amorphous InGaZnO4 (cooled at 3 K/ps), O atom (bonded to 1 Ga and 2 Zn at 1.83 to 1.95 Å) (the higher in coupling of 2 such), defect-free, quenched sample 2
functional: HSE06 on r²SCAN geometries
remark: such values missed their lab check; a learned potential made the glass
¹⁷O QCC (C_Q): 5.01 MHz